DFT results

Within PET-OMat-S (machine-learned potential), a (100) slab of tetragonal IrCuAl4 (I422) (12.2 Å thick layer) is found to have a surface energy of 1.42 J/m².
Within DFT (LDA), monoclinic MnCdV2O7 (C2) (remark: not the ground state) is found to have a density of 4.695 g/cm³, a mean distance to the nearest neighbour of 1.781 Å, a lattice constant a of 6.491 Å, a lattice constant b of 8.603 Å, a lattice constant c of 4.929 Å and a β of the conventional cell of 101.5 °.
Neutral V_Ta in trigonal Ta6C2N (P312) (cell size N_atoms = 27) was studied in DFT-PBE, where its density of states within about 0.4 eV of the Fermi level equals 0.413 states/eV per atom.
Within SCAN, rhombohedral Hf4CN3 (R-3m) is found to have a density of states within about 0.4 eV of the Fermi level of 0.231 states/eV per atom.